Simulation summary

compound & symmetry & case & theory & remark & result \\
\hline
amorphous Ga-Zn oxide (Ga:Zn = 5:1) & - & O atom (neighbours Ga at 1.85 Å (which has 5 O), Ga at 1.89 Å (5 O), Ga at 1.89 Å (5 O); 3.82 Å from the defect) at an O vacancy holding one H (charge -1; as H on metal; the missing O was bonded to 2 Ga and 1 Zn; nearest metals Ga at 1.2 Å, Ga at 1.8 Å, Zn at 2.5 Å, Ga at 3.3 Å and Ga at 3.3 Å) & HSE06 ΔSCF on r2SCAN geometries & not checked against measurements; a learned potential made the glass; metals trap two of the electrons, and in HSE06 such forms are almost never as stable as charge +1; without the cell's charged background, about 0.2 eV higher per unit of positive charge & ΔBE(O 1s) relative to the O mean in the defect-free film -0.21 eV \\
amorphous Al2O3 on the (001) surface of bixbyite In2O3 & - & O atom (bonded to 2 Al at 1.77 to 1.90 Å and 1 In at 2.11 Å; 1.6 Å from the defect's centre; 0.7 Å into the amorphous Al2O3 from the interface) at an O vacancy (charge +2; 1.2 Å into the amorphous Al2O3 from the interface) in a stack & HSE06 ΔSCF & atoms' shifts narrowly missed their lab check; one small model of the interface; includes this model's interface dipole & core-level O 1s binding-energy shift (relative to the mean line inside the bixbyite In2O3 without the defect) 1.96 eV \\
hydroxylated α-Al2O3(0001) slab carrying 15.3 bridging OH groups per square nanometer of surface & - & O atom (in C2H6AlO3; bonded to H, O and Al; donating an H bond to O) of the adsorbed product of the step O-AlMe2* + O3 → O-AlMe(CH2-OOOH)* (earlier: AlMe3 monomer binds at O-H and loses Me as CH4), adsorption density 0.73 nm⁻² & PBEsol ΔSCF on r2SCAN+rVV10 geometries & not checked against measurements; the product may have lower forms & O 1s binding energy shift relative to O bonded to O in gas-phase O3 -4.23 eV \\
bare (111)-oriented iridium surface & - & O atom (in C4MoO4; bonded to C; O-C 1.17 Å; one of 2 alike) of reacted Mo(CO)6 (split into C4MoO4 (on Ir) and 2 × CO (on Ir)), adsorption density 0.98 nm⁻² & RPBE ΔSCF on r2SCAN+rVV10 geometries & not checked against measurements; other products may be lower & shift in oxygen 1s binding energy, referred to the vacuum level by adding the adsorbate-free surface's work function, from that of oxygen bonded to carbon in molybdenum hexacarbonyl vapor -3.36 eV \\
tetragonal SrTiO3 & I4/mcm & Mg on Ti's site, charge -2, atom: O with 1 Ti at 1.84 Å, 1 Mg at 2.03 Å and 4 Sr at 2.60 to 2.87 Å, 2.0 Å from the defect & r2SCAN ΔSCF & such values missed their lab check & ΔE_B(O 1s) relative to the same site in the perfect lattice -0.19 eV; O 1s XPS chemical shift vs. the mean of all oxygen sites in the defect-free crystal -0.20 eV; O 1s BE shift due to initial-state effects, relative to the same lattice site in the pristine bulk -0.35 eV; final-state contribution to the O 1s core-level shift relative to the same site in the perfect crystal 0.16 eV \\
amorphous In-Ga-Zn oxide (In:Ga:Zn = 1:2:1) & - & O atom (neighbours Ga at 1.83 Å (which has 4 O), Ga at 1.85 Å (4 O), In at 2.32 Å (6 O)), defect-free, quenched sample 4 & LAK ΔSCF on r2SCAN geometries & not checked against measurements; a learned potential made the glass & ΔBE(O 1s) relative to the O mean in the defect-free film 0.25 eV \\
amorphous InGaZnO4 with an amorphous Al2O3 overlayer & - & O atom (bonded to 1 Ga at 1.97 Å, 1 Zn at 2.09 Å and 2 In at 2.11 to 2.45 Å; 1.2 Å from the defect's centre; 6.8 Å into the amorphous InGaZnO4 from the interface) at an O vacancy (charge +2; 6.4 Å into the amorphous InGaZnO4 from the interface) in a stack & HSE06 ΔSCF & atoms' shifts narrowly missed their lab check; one small model of the interface; includes a wider rearrangement of the stack; atoms move off their sites; the defect has rebonded away from its first site & O 1s binding energy shift relative to the average inside the defect-free amorphous InGaZnO4 1.03 eV \\
low-cristobalite SiO2 (101) facet terminated by single silanols at 4.9/nm² & - & O atom (in C4H10AlO4; bonded to 2 O) of the adsorbed product of the step O-AlMe(OiPr)* + O3 → O-Al(OiPr)(CH2-OOOH)* (earlier: AlMe2(OiPr) monomer binds at O-H and loses Me as CH4), adsorption density 0.61 nm⁻² & r2SCAN ΔSCF on r2SCAN+rVV10 geometries & not checked against measurements; the product may have lower forms; less sure, as electrons probably drifted into a level that the hole pulls down & core-level O 1s binding-energy shift (relative to O bonded to 2 O in gaseous O3) -6.18 eV; final-state (screening) part of the O 1s shift (relative to O bonded to 2 O in gaseous O3) -2.12 eV \\